Task: estimate the r²SCAN result for Cu$_{3}$Ti$_{2}$Nb$_{2}$O$_{12}$ (C2/m).
Answer: total magnetic moment per atom 0.00 μ_B/atom

Q: What does r²SCAN give for Y2MnO2Se2 (P-4m2)?
A: The total magnetic moment per atom is 0.00 μ_B/atom.